Calculated properties

compound & symmetry & method & result \\
\hline
gallium antimonate & No. 65 & DFT-r2SCAN & electron effective mass along [001] 0.22 m₀; effective mass of electrons along the crystallographic a axis 0.23 m₀; electron effective mass along [010] 0.30 m₀ \\
MgV$_{3}$I$_{8}$ & No. 12 & r2SCAN+U+rVV10 & electron effective mass along [010] 2.0 m₀; electron effective mass at 20° from c* 3.4 m₀; effective electron mass at 20° to the a direction 42 m₀ \\
FrBrCl2 & R-3m & r2SCAN+rVV10 & m$_{e}$* in the ab plane 9.5 m₀; electron effective mass along [001] 0.36 m₀ \\
BeSiO$_{3}$ & No. 72 & DFT-r2SCAN & electron effective mass along [010] 0.49 m₀; electron effective mass along [001] 0.51 m₀; effective mass of electrons along the crystallographic a axis 0.56 m₀ \\